Simulation summary

Calculations on Cs₂ThBr₄Cl₂ [No. 12] with hybrid DFT (HSE06) yield a theoretical min. direct gap of 5.42 eV, a bandgap calculated with spin–orbit coupling (SOC) of 5.32 eV and a theoretical direct band gap with SOC of 5.34 eV.
Calculations on FrLiCu₂Cl₄ [No. 23] with r²SCAN+rVV10 yield a theoretical min. direct gap of 3.17 eV, a bandgap calculated with spin–orbit coupling (SOC) of 2.68 eV and a theoretical direct band gap with SOC of 3.15 eV.